Within harmonic free energies on optB88-vdW//rev-vdW-DF2, an atomic O adlayer on the Si/Ti-terminated C54-TiSi₂(131) surface (a < b < c) (simulation cell of 1.11 nm² in the surface plane) (remark: not checked against measurements; rough, and ignores reactions; a lower bound, as no denser layer was counted) is found to have an equilibrium areal density of the adsorbate at 200 °C and an O₂ pressure of 10 Pa of 16.3 per nm², an equilibrium areal density of the adsorbate at 300 °C and an O₂ pressure of 10 Pa of 16.3 per nm² and an equilibrium areal density of the adsorbate at 400 °C and an O₂ pressure of 10 Pa of 16.3 per nm².
Within DFT-r2SCAN, interstitial P in hexagonal La2O3 (space group P-3m1) (remark: this charge state isn't settled) is found to have a d_min(P–O), q = +5 of 1.53 Å, a d_min(P–O), q = +3 of 1.60 Å and a d_min(P–O), q = -1 of 1.68 Å.
Within DFT-HSE06, ZrO₂, tetragonal, S.G. P42/nmc, cation sites 6.25% Gd and 6.25% Nb (stress-free, Zr₂₈Gd₂Nb₂O₆₄ SQS supercell, one configuration) (remark: not checked against measurements) is found to have a mean electronic dielectric constant of 4.74.
Within DFT-r2SCAN, an H atom (neighbours Zn at 1.83 Å (which has 4 O); nearest O at 2.16 and 2.39 Å) with the most spin in its sphere at interstitial H (charge 0; as H on metal; nearest metals Zn at 1.8 Å, Ga at 2.2 Å, Zn at 2.4 Å, Zn at 2.6 Å and Ga at 2.7 Å) in InGaZnO₄ (amorphous, quench rate = 3 K/ps) (remark: a learned potential made the glass; this form is never the stable one in HSE06) is found to have a ¹H isotropic hyperfine coupling constant of 991 MHz, a ¹H HFCC (smallest-magnitude principal component) of 987 MHz, an intermediate-magnitude principal value of the ¹H hyperfine tensor of 991 MHz and a principal ¹H hyperfine coupling constant of greatest magnitude of 995 MHz.
CH₃ adsorbate on a hydroxylated monoclinic HfO₂(1̄11) surface with terminal and bridging OH coverages of 2.3 and 2.3 per nm², respectively (adsorbed without dissociation, 0.76/nm²) was studied in ωB97M-V//r²SCAN+rVV10 (remark: not checked against measurements), where its energy of adsorption, negative when adsorption is favorable equals -0.51 eV.
Within r²SCAN+rVV10 with PBEsol's Born charges and ε∞, the perovskite phase of CaHfO₃ (single-domain Pnma phase at 0 K, lattice fixed at its stress-free parameters, a ≤ b ≤ c in pseudocubic notation) (remark: not checked against measurements) is found to have a dielectric constant along a between fields of ±1 MV/cm of 34.5, a dielectric polarisation induced along a by a 1 MV cm⁻¹ field of 2.96 μC/cm² and an energy storage density at 1 MV/cm along the a axis of 1.47 J/cm³.
Within LAK, Li2PdH2 (space group I4/mmm) (r2SCAN structure) is found to have a product of bulk resistivity and electron mean free path for current along a, with constant mean free path of 28.0 ×10⁻¹⁶ Ω m², a (ρ₀λ)_c, constant mean free path of 546 ×10⁻¹⁶ Ω m² and a ρ·λ (constant-MFP model, with ρ taken as 3/Tr σ) of 41.0 ×10⁻¹⁶ Ω m².
Within r²SCAN ΔSCF on r²SCAN+rVV10 geometries, a C atom (in C8H25HfN4; bonded to 3 H and N; one of 8 alike) of reacted Hf(NMe2)4 (turned into C8H25HfN4 (with H from the slab, on O and Ti)) on hydroxylated anatase TiO₂(001) slab with 4.7 terminally bound OH per nm² of surface (0.78 nm⁻² coverage) (remark: its lab check passed, but had no case like this; the real surface's full reconstruction is left out; other products may be lower) is found to have a C 1s BE (vs. E_vac of the adsorbate-free surface, one-point calibration to experiment) of 290.66 eV.
The exchange of a host Al atom with a neighboring Al vacancy in ZrAl intermetallic (space group No. 63) (migration path of 4.27 Å, initial-to-final site vector (0, 0, 1) in crystal coordinates) was studied in RPBE (remark: not checked against measurements; not relaxed in its magnetic state; another atom leaves its site on the way), where its migration barrier equals 4.45 eV.
the reaction SiN* → N* + Si* on Mo(321) was studied in rev-vdW-DF2 (remark: not checked against measurements), where its energy change of the surface reaction, each species adsorbed on its own equals -0.45 eV.
An O atom (in C2H6AlO3; bonded to H and O; donating an H bond to O) of the adsorbed product of the step O-AlMe2* + O3 → O-AlMe(CH2-OOOH)* (earlier: AlMe3 monomer binds at O-H and loses Me as CH4) on α-cristobalite SiO₂(101) slab with single (Q3) silanols at a coverage of 4.9 nm⁻² (0.61 nm⁻² coverage) was studied in HSE06 ΔSCF on r²SCAN+rVV10 geometries (remark: not checked against measurements; the product may have lower forms; less sure, as electrons probably drifted into a level that the hole pulls down), where its ΔEB(O 1s) relative to O-bound O in O₃ gas equals -2.60 eV.
Within r²SCAN+rVV10, the reaction N-SiH2I* + H → N-SiHI* + H2 (hydrogen abstraction by a radical; following N-H* + SiH2I2 → N-SiH2I* + HI; the grafted Si is bonded to one NH of the surface) on β-Si₃N₄(0001) functionalized with 6.0 NH₂ and 6.0 NH per square nanometer (periodic cell with a 1.50 nm² cross section) (remark: not checked against measurements; no other adsorption site was searched) is found to have a pre-reaction adsorption energy (negative = energetically favorable) of -0.10 eV.
CH₃Br on the Al-terminated (110) surface of Al₃Ti was studied in optB88-vdW//rev-vdW-DF2 (remark: the same calculation in rev-vdW-DF2 missed its lab check), where its Ead (negative = bound) equals -0.40 eV and its formation energy (gas-phase references: CH₄, HBr, H₂) equals 0.33 eV.
Within rev-vdW-DF2//r²SCAN+rVV10, XeF₂ on mono-F-terminated Si(100)-(2×1), both dimer atoms carrying one F each (adsorbed without dissociation, 0.85/nm²) (remark: not checked against measurements; at best metastable, as a reacted form is lower in r2SCAN+rVV10) is found to have an energy of adsorption, negative when adsorption is favorable of -0.57 eV.
The complex formed by a zinc-on-indium substitution and a fluorine-on-oxygen substitution in cubic In₂O₃ (charge state 0, at the In site coordinated by 6 O at 2.13–2.23 Å) was studied in DFT-r2SCAN (remark: such values missed their lab check, which had only other elements), where its initial-state ΔEB(In 3d), defective minus perfect crystal, for a single atom 2.7 Å from the defect centre (lower signed value of 2 site types there) equals 0.14 eV, its initial-state In 3d core-level binding energy shift relative to the pristine crystal for an atom 2.7 Å from the defect center (higher value of 2 inequivalent site types at that distance) equals 0.20 eV and its initial-state In 3d core-level shift ΔEB with respect to the perfect crystal for the atom at 3.1 Å from the defect centre equals 0.26 eV.
Within LAK on r²SCAN geometries, an O atom (bonded to 1 In, 1 Ga and 1 Zn; 2.94 Å from the defect) at an O vacancy holding one H (charge +1; as H on metal; the missing O was bonded to 1 In, 2 Ga and 1 Zn; nearest metals Ga at 1.8 Å, Zn at 2.0 Å, Ga at 2.3 Å, In at 2.6 Å and In at 3.3 Å) in amorphous 2:1:3 indium-gallium-zinc oxide (remark: such values missed their lab check; a learned potential made the glass; the sign means little, as η is near 1) is found to have a C_Q (e²qQ/h) of ¹⁷O of -4.14 MHz.
gaseous Sn(tBu)(NMe2)3 (name: (tert-butyl)tris(dimethylamido)tin) was studied in B2GP-PLYP-D3(BJ)//ωB97X-D3(BJ) (remark: not checked against measurements), where its ionisation energy (vertical) equals 7.22 eV, its adiabatic ionisation energy equals 6.86 eV, its adiabatic EA equals 0.08 eV and its anion vertical detachment energy equals 1.15 eV.
Within DFT-r2SCAN, interstitial F in amorphous In-Ga-Zn oxide (In:Ga:Zn = 1:3:6) (at a site where it rests at charge -1 as a fluoride ion, with F bonded to Zn at 1.97 Å, Zn at 2.23 Å, In at 2.27 Å, Fermi level at the conduction band minimum, against ½F2) (remark: a learned potential made the glass; not checked against measurements; one site in one model) is found to have a formation energy of the defect in the -1 charge state of -3.06 eV.
The reaction Ru(chd)(CO)3 → Ru(chd)(CO)2* + CO (Ru(chd)(CO)3 = tricarbonyl(1,3-cyclohexadiene)ruthenium) on OH-covered Cu₂O(100) (5.6 bridging OH per nm²), a model for native Cu oxide (10 Pa gas pressure, 1.43 nm² cell) was studied in transition-state theory on optB88-vdW//r²SCAN+rVV10 (remark: not checked against measurements), where its kB T² d ln k_des/dT for the gaseous product at 250 °C equals 0.54 eV and its log10(k_des/s⁻¹) of the gaseous product at 250 °C equals 11.1.
one Cl-for-Si substitution 0.5 Å deep in tetragonal MoSi₂(112) with Si termination (structural relaxation displaces chlorine from the site) was studied in rev-vdW-DF2 (remark: this method missed its lab check on pure metals), where its substitution energy ΔE_sub (Cl source: HCl gas minus 0.5 H₂, Si sink: solid Si) equals -0.33 eV and its segregation energy E_seg with respect to the same type of site at a depth of 4.4 Å (negative if this site is favoured) equals -3.85 eV.
An N atom (bonded to O, and to Ir of the surface) of intact adsorbed NO on p(2×2)-O/Ir(111) (0.25 ML, fcc hollow) (0.98 nm⁻² coverage) was studied in r²SCAN on r²SCAN+rVV10 geometries, where its ground-state Bader charge of N equals 0.25 e, its q_Bader(N) with the core hole (hole charge included) equals -0.31 e and its screening electrons gained by the adsorbate with the core hole (Bader count, which overstates charge transfer) equals 1.14.
wurtzite-structure AlN with 8.33% of its cation sites occupied by Sc ((0001) layer biaxially strained by +2%, one Al₄₄Sc₄N₄₈ quasirandom cell, no configurational averaging) was studied in r²SCAN+rVV10 (remark: this method missed its lab check), where its ε∞ (E ⊥ c) equals 4.44 and its εzz^∞ (z ∥ c) equals 4.63.
Within r²SCAN with HSE06 band edges, chromium at an interstitial site in alpha-AlF₃ (space group No. 167) (remark: a lower state may be missing; less sure for a partly filled d or f shell; an unsure finite-size correction; the host's gap may be too narrow; the guest may have taken a host atom's site) is found to have a trap level Et − Ev (+3/+2) of 3.44 eV and a trap depth Ec − Et (+3/+2) of 7.07 eV.
the gas-phase dissociative ionization e⁻ + Hhfac → CF3C(OH)CHCO + CF3⁺ + 2 e⁻ (parent molecule: hexafluoroacetylacetone (enol)) was studied in ωB97M-V//ωB97X-D3(BJ), where its reaction threshold energy from thermochemistry at 0 K equals 12.72 eV.
the binding of CN⁻ to [Cu(CN)(H₂O)₃] in water to give [Cu(CN)₂(H₂O)₂]⁻ and H₂O (ligand, in any protonation state: cyanide) was studied in DLPNO-CCSD(T)/CBS//B3LYP-D4 plus ωB97M-V/SMD solvation with no outer waters (remark: the same calculation in ωB97M-V/SMD missed its lab check; the method's mean absolute error on like measurements is 9.5 log units), where its base-10 logarithm of the binding constant K at 25 °C equals 14.9.
An yttrium-on-aluminum substitution in indium aluminum arsenide In₃AlAs₄ (space group No. 215) (alloy with ordered site occupancies) was studied in DFT-HSE06, where its only thermodynamically stable charge state equals 0.00 e.
Within DFT-HSE06, an Al atom (bonded to 4 N at 1.88 to 1.93 Å; 1.4 Å into the Al0.25Ga0.75N from the interface at the N face (000-1) of Al0.25Ga0.75N) in a stack of SiO₂/Al₀.₂₅Ga₀.₇₅N stack with interfaces on the polar Al₀.₂₅Ga₀.₇₅N faces (remark: one small model of the interface) is found to have an IAO partial charge on Al in the ground state of 1.07 e.
a free-standing rock-salt (Fm-3m) MgO(100) slab with 8 cation layers (2×2 surface unit cell, area 35 Å², NH₃ adsorbed on both sides, 2 on each) was studied in r²SCAN+rVV10 (remark: not checked against measurements), where its average M–NH₃ bond length for surface NH₃ coordinated to 1 cation equals 2.32 Å, its mean Bader charge of surface μ_1-NH₃ equals -0.03 e, its avg. bond length of surface O (CN = 5) equals 2.10 Å and its average Bader charge of surface O_5c equals -1.66 e.
Within PBE0-D3(BJ)//ωB97X-D3(BJ), gaseous NbOCl3 (name: trichlorooxoniobium) (remark: not checked against measurements) is found to have an ionisation energy (vertical) of 11.72 eV, an adiabatic ionisation energy of 11.43 eV, a vertical EA of 1.63 eV, an adiabatic EA of 2.16 eV and an anion vertical detachment energy of 2.65 eV.
An O atom (bonded to 2 In and 1 Ga at 1.84 to 2.11 Å) in amorphous 3:1:1 indium-gallium-zinc oxide (defect-free quenched configuration #3) was studied in DFT-r2SCAN (remark: such values missed their lab check; a learned potential made the glass), where its C_Q (e²qQ/h) of ¹⁷O equals 4.42 MHz and its electric field gradient asymmetry parameter equals 0.68.
Within ωB97M-V//ωB97X-D3(BJ), gaseous CrBr2⁺ (quartet, cation of: chromium dibromide) is found to have an electronic energy of the S = 5/2 state relative to the S = 3/2 state of 0.18 eV.
an extra Mg atom in hydrogenated amorphous silicon carbonitride (SiCN:H) with 39% H (charge 0, mean over cells' lowest sites) was studied in DFT-r2SCAN (remark: this method missed its lab check; the glass is a bond-switching model), where its d_min(Mg–X), X = any neighbouring atom equals 1.90 Å.